{"compound": "hydrogen transfer from adsorbed CH3CH2C to the Si-terminated HfSi(210) surface (b < c < a setting) to form adsorbed CH3CHC", "method": "rev-vdW-DF2", "remark": "this method missed its lab check", "reaction barrier measured from the adsorbed reactant [eV]": 0.53}
{"compound": "the gas-phase ligand exchange SiF4 + BBr3 → SiBrF3 + BBr2F", "method": "PBE0-D3(BJ)//ωB97X-D3(BJ)", "remark": "not checked against measurements", "enthalpic barrier at 298 K from infinitely separated reactants along the singlet reaction path [kJ/mol]": 109.2}
{"compound": "Pt2Si", "space_group": "I4/mmm", "system": "under uniaxial tension along [100], all other stress components relaxed", "method": "r²SCAN", "minimum Pt–Si distance at maximum stress among atoms that are neighbors in the unstrained crystal [Å]": 2.4, "max. Pt-Si interatomic distance at max. stress (zero-strain neighbor list) [Å]": 2.59, "smallest platinum–platinum separation at maximum stress between atoms that were neighbours at zero strain [Å]": 2.85, "d_max(Pt–Pt) at peak stress over the neighbour pairs of the undeformed lattice [Å]": 3.01}
{"compound": "a shorted capacitor of polar (Pca21) HfO2 (001) between W(110) electrodes", "system": "8 cation planes thick, bcc W strained to fit the film, abrupt single-domain model, polarization counted from cubic fluorite, with 1/2 O added and 1/2 H added for each outermost cation at its top interface, polarized toward the top interface, at the interface that the polarization points toward", "method": "r2SCAN+rVV10", "remark": "not checked against measurements", "maximum O–cation rumpling at the film's termination (positive for O outward) [Å]": 1.40}
{"compound": "amorphous mixed oxide of indium, gallium and zinc in the atomic proportions 5:1:3", "system": "Zn atom (bonded to 5 O; 2.30 Å from the defect) at interstitial H (charge -1; as a hydroxyl; nearest metals Zn at 2.3 Å, In at 2.6 Å, Ga at 2.8 Å, In at 2.9 Å and Zn at 3.0 Å)", "method": "HSE06 on r2SCAN geometries", "remark": "such values missed their lab check; a learned potential made the glass; it may ionize in a larger cell; metals trap two of the electrons, and in HSE06 such forms are almost never as stable as charge +1", "⁶⁷Zn quadrupole coupling constant (C_Q) [MHz]": -11.6}
{"compound": "beta-Ga2O3", "system": "Ga-site In next to the O self-interstitial, most favourable atomic arrangement for each defect charge", "method": "DD-r2SCAN", "remark": "the pair may not be bound; not checked against measurements", "transition level (0/-2) above E_v [eV]": 3.76, "∂(ε(0/-2) − E_VBM)/∂P [meV/GPa]": -2, "d(E_C − E_T)/dp, 0/-2 level [meV/GPa]": 47}
{"compound": "zinc-blende GaAs", "space_group": "F-43m", "system": "antisite As on the Ga sublattice next to a Ga vacancy defect, charge 0, spin 1/2, about C1 symmetry, nucleus: As with 3 Ga at 2.42 to 2.45 Å, 3.66 Å from the atom with the most spin", "method": "DD-PBE0 on HSE06 geometries", "remark": "probably depends on the cell's size; the isotropic part lacks core polarization", "⁷⁵As isotropic hyperfine coupling constant a_iso [MHz]": 56.3, "b(⁷⁵As) (anisotropic hf term, A∥ = a + 2b) [MHz]": 12.7}
{"compound": "amorphous hydrogenated silicon carbonitride (a-SiCN:H) containing 21 at.% hydrogen (Si46N32C26H28 model)", "system": "reaction Si-C + H2 → Si-H + H-C of one molecule with one Si-C bond, one reaction site picked for a low-lying product, bond length 1.9 Å, first shell of the attacked Si: 2 N and 2 C, of the leaving C: 3 Si at 110° and 117° to the bond", "method": "r2SCAN+rVV10", "remark": "this method missed its lab check on reaction energies; the glass is a bond-switching model; other bonds change too; this glass's gap and easiest reactions may be those of defects", "overall reaction energy from the free gas molecule and guest-free glass to the product (negative if downhill) [eV]": -1.49}
{"compound": "gaseous Ru(PF3)4", "system": "name: tetrakis(trifluorophosphine)ruthenium", "method": "binary-encounter-Bethe (BEB) theory on G0W0 levels//ωB97X-D3(BJ)", "remark": "not checked against measurements", "k_iz (Maxwellian, T_e = 2 eV) [m³/s]": 5.5e-16, "k_iz (Maxwellian, T_e = 3 eV) [m³/s]": 4e-15, "k_iz (Maxwellian, T_e = 5 eV) [m³/s]": 2.6e-14, "k_iz (Maxwellian, T_e = 10 eV) [m³/s]": 1.5e-13}
{"compound": "gallium dangling bond back-bonded to three arsenic atoms near the interface of HfO2 with the (110) surface of GaAs", "system": "1.0 Å into the GaAs from interface 2, the lower (110) face of GaAs against HfO2, total charge 0, reaction: Ga• + HCl → Ga-Cl + H", "method": "RPBE + transition-state theory with a kT/h prefactor", "remark": "one path at one site in one model; the released atom ends up bonded, not free; not checked against measurements", "decadic logarithm of the ZPVE-corrected rate constant of the reverse reaction in s⁻¹ at 125 °C": 1.0, "decadic logarithm of the ZPVE-corrected rate constant of the reverse reaction in s⁻¹ at 400 °C": 6.1}
{"compound": "SiH3 on Si-terminated tetragonal WSi2(112) with 14.5 preadsorbed O atoms per nm²", "system": "simulation cell of 1.24 nm² in the surface plane", "method": "r2SCAN+rVV10//rev-vdW-DF2", "remark": "the same calculation in rev-vdW-DF2 missed its lab check on clean surfaces; the surface itself rearranges; the layer has a lower arrangement that the search missed; may include a further rebuilding of the surface", "formation energy referenced to gas-phase SiH4 and H2 [eV]": -0.02}
{"compound": "amorphous mixed oxide of indium, gallium and zinc in the atomic proportions 3:1:1", "system": "O atom (bonded to 1 In and 2 Ga; 3.98 Å from the defect) at interstitial H (charge -1; as H on metal; nearest metals In at 1.7 Å, Ga at 2.4 Å, Ga at 2.9 Å, In at 2.9 Å and In at 3.2 Å)", "method": "LAK on r2SCAN geometries", "remark": "such values missed their lab check; a learned potential made the glass; usually not the lowest form at this charge", "¹⁷O quadrupolar coupling constant C_Q [MHz]": 4.83}
{"compound": "Mo2C", "space_group": "Pbcn", "system": "Ti diffusion by exchange with a vacancy, on the Mo site, paired with a V_Mo, axes a < c < b", "method": "RPBE on r2SCAN geometries", "remark": "the same calculation in r2SCAN missed its lab check", "diffusion activation energy at constant vacancy concentration [eV]": 2.59}
{"compound": "Ar solute at the Σ11 (332)/[1-10] symmetrical tilt grain boundary of bcc Mo", "system": "0.93 nm² per solute atom", "method": "r²SCAN", "remark": "not checked against measurements", "free-surface segregation energy, ΔE_seg^FS, relative to substitutional solute in bulk Mo, with the solute where cleavage leaves it (negative = segregation favored) [eV]": -7.38}
{"compound": "zinc-blende ZnS", "space_group": "F-43m", "system": "interstitial As", "method": "DD-RSH-CAM", "remark": "a lower state may be missing; a charge may not be stable; the guest may have taken a host atom's site; this method missed its lab check", "triple donor level (+3/+2) above E_v [eV]": 1.04, "triple donor level (+3/+2) below E_c [eV]": 3.05, "double donor level (+2/+1) above E_v [eV]": 1.20, "double donor level (+2/+1) below E_c [eV]": 2.89}
{"compound": "reaction Ni(acac)2* → Ni(acac)* + acac* on Ni/Si-terminated NiSi(111) precovered with 7.8 Ni per nm²", "system": "1.54 nm² cell, acac: acetylacetonate", "method": "harmonic transition-state theory on optB88-vdW//rev-vdW-DF2", "remark": "the same calculation in rev-vdW-DF2 missed its lab check on clean surfaces' barriers; the surface itself rearranges; DFT didn't follow the whole path; may be too fast, as any rise to the separated fragments isn't counted", "log10 k_fwd (s⁻¹) at 200 °C": 5.7, "log10 k_fwd (s⁻¹) at 300 °C": 7.1, "log10 k_fwd (s⁻¹) at 400 °C": 8.1, "log10 of the reactive sticking coefficient at 300 °C": 0.0}